Simulation summary

With r2SCAN meta-GGA, we obtain for a neutral calcium vacancy in calcium iridium gold germanide (Ca2Ir3AuGe4) [P-4m2, No. 115] (40-atom cell, μi = μi(pure element)) a defect formation enthalpy ΔHf of 3.57 eV. Calculations on a neutral vanadium vacancy in magnesium vanadium germanide (MgVGe) [P4/nmm, No. 129] (24-atom cell, μi = μi(pure element)) with r2SCAN+D3(BJ) yield a defect formation enthalpy ΔHf of 2.24 eV. Calculations on a neutral selenium vacancy (site 2 of 3) in Mg2Cd4Se3Te3 [Cm, No. 8] (36-atom cell, μi = μi(pure element)) with HSE06 hybrid DFT (remark: doubtful: it includes the strain energy of another functional's geometry) yield a defect formation enthalpy ΔHf of 3.60 eV. With PET-OMat-S (machine-learned potential), we obtain for a neutral tin vacancy (site 1 of 3) in La2Ni3IrSn4 intermetallic [P-4m2, No. 115] (30-atom cell, μi = μi(pure element)) a defect formation enthalpy ΔHf of 2.21 eV. Calculations on neutral gold on the aluminum site in YAuAgAl intermetallic [F-43m, No. 216] (32-atom cell, μi = μi(pure element)) with DFT (PBEsol) yield a defect formation enthalpy ΔHf of 0.15 eV. Calculations on a neutral interstitial hydrogen atom in V2Pd intermetallic [Fd-3m, No. 227] (24-atom cell, V-rich growth conditions) with SevenNet-0 (machine-learned potential) yield a defect formation enthalpy ΔHf of -0.65 eV. Calculations on a neutral titanium vacancy in hafnium titanium telluride (Hf2TiTe6) [P-3m1, No. 164] (36-atom cell, μi = μi(pure element)) with rVV10 yield a defect formation enthalpy ΔHf of 3.15 eV. Calculations on the neutral bismuth self-interstitial in gold bismuth arsenide (AuBiAs) [P2_13, No. 198] (24-atom cell, μi = μi(pure element)) with r2SCAN+D3(BJ)-ATM (remark: doubtful: it includes the strain energy of another functional's geometry) yield a defect formation enthalpy ΔHf of 2.52 eV. With DFT (PBEsol), we obtain for a neutral tantalum vacancy (site 3 of 3) in Ta6Nb5 intermetallic [C2/m, No. 12] (33-atom cell, Ta-rich growth conditions) a defect formation enthalpy ΔHf of 3.09 eV. With AM05, we obtain for neutral magnesium on the antimony site in magnesium platinum antimonide (Mg2Pt5Sb) [Pbam, No. 55] (32-atom cell, μi = μi(pure element)) (remark: doubtful: it includes the strain energy of another functional's geometry) a defect formation enthalpy ΔHf of -0.80 eV. With DFT (PBEsol), we obtain for a neutral interstitial krypton atom in zinc molybdenum oxide (ZnMoO4) [C2/m, No. 12] (24-atom cell, μi = μi(pure element)) a defect formation enthalpy ΔHf of 2.34 eV. Calculations on a neutral Au-on-Y antisite in LaYAuZn [P4mm] (32-atom cell, from the pure elements) with DFT (PBEsol) yield a defect formation enthalpy ΔHf of 0.69 eV. Calculations on a neutral titanium vacancy (site 1 of 3) in titanium tantalum niobium nitride (Ti3Ta2Nb2N7) [Cm, No. 8] (42-atom cell, μi = μi(pure element)) with DFT (PBEsol) yield a defect formation enthalpy ΔHf of 3.39 eV. With AM05, we obtain for a neutral germanium vacancy (site 8 of 12) in Ge6C [R3m, No. 160] (42-atom cell, C-rich growth conditions) (remark: doubtful: it includes the strain energy of another functional's geometry) a defect formation enthalpy ΔHf of 1.81 eV. With MS1, we obtain for a neutral arsenic vacancy in ytterbium zinc arsenide (YbZn2As2) [P-3m1, No. 164] (30-atom cell, μi = μi(pure element)) (remark: doubtful: it includes the strain energy of another functional's geometry) a defect formation enthalpy ΔHf of 3.32 eV. Calculations on neutral zirconium on the silver site (site 2 of 2) in Cs2Ag2ZrS3Se [P1, No. 1] (36-atom cell, μi = μi(pure element)) with MACE-MPA-0 (machine-learned potential) yield a defect formation enthalpy ΔHf of -0.69 eV. With optPBE-vdW, we obtain for a neutral interstitial carbon atom in Ti5TaIn4 intermetallic [P4/mmm, No. 123] (40-atom cell, μi = μi(pure element)) (remark: doubtful: it includes the strain energy of another functional's geometry) a defect formation enthalpy ΔHf of -1.99 eV. With MACE-MPA-0 (machine-learned potential), we obtain for a neutral interstitial hydrogen atom in barium thallium niobium oxide (Ba2TlNbO6) [R-3, No. 148] (30-atom cell, μi = μi(pure element)) a defect formation enthalpy ΔHf of 0.24 eV. With HSE06 hybrid DFT, we obtain for a neutral hafnium vacancy in a sheet of hafnium selenide (HfSe3) (32-atom cell, Hf-rich growth conditions) (remark: doubtful: it includes the strain energy of another functional's geometry) a defect formation enthalpy ΔHf of 7.81 eV. Calculations on a neutral oxygen vacancy (site 3 of 4) in KSO4 [P-1, No. 2] (24-atom cell, μi = μi(pure element)) with r2SCAN meta-GGA yield a defect formation enthalpy ΔHf of 2.49 eV. With DFT (PBEsol), we obtain for neutral tin on the copper site (site 1 of 4) in PdAu2Cu4Sn5 intermetallic [P3m1, No. 156] (36-atom cell, μi = μi(pure element)) (remark: doubtful) a defect formation enthalpy ΔHf of 1.01 eV. Calculations on neutral selenium on the lead site in cesium strontium lead selenide (Cs2SrPb2Se4) [C2/m, No. 12] (27-atom cell, μi = μi(pure element)) with r2SCAN+SOC (remark: doubtful: it includes the strain energy of another functional's geometry) yield a defect formation enthalpy ΔHf of 1.40 eV. With HSE06 hybrid DFT, we obtain for a neutral nickel vacancy in nickel cobalt telluride (NiCo2Te4) [I4_1/amd, No. 141] (28-atom cell, μi = μi(pure element)) (remark: doubtful: it includes the strain energy of another functional's geometry) a defect formation enthalpy ΔHf of 0.48 eV. Calculations on a neutral Rh-on-In antisite in Rh2PtIn [P4/mmm] (32-atom cell, from the pure elements) with DFT (PBEsol) yield a defect formation enthalpy ΔHf of 0.82 eV.